Computed values

rSCAN gives zinc at the silicon position (ZnSi) in tetragonal silicon disulfide (I4̄2d, no. 122) (1 in 8) a total magnetic moment per cell of 2 Bohr magnetons and a max. atomic spin moment ms of 0.224 Bohr magnetons.